1. 4H-silicon carbide (space group P63mc, No. 186), Ir dopant on a Si site, 4H structure, h site of the Si sublattice, defect charge +1, 1 × 10^20 defects per cm³, scattering by free carriers omitted, mean over directions: PBEsol (partly with r2SCAN force constants) + T-matrix and Boltzmann transport (remark: the same calculation in r2SCAN missed its lab check on dopants that give free carriers; the defect's scattering is probably a little low; from a small supercell, whose images affect the defect strongly; the force constants are rough) κL (300 K, boundary MFP 20 nm) 25.1 W m-1 K-1, κL (300 K, boundary MFP 100 nm) 53.5 W m-1 K-1, κL (300 K, boundary MFP 1000 nm) 82.7 W m-1 K-1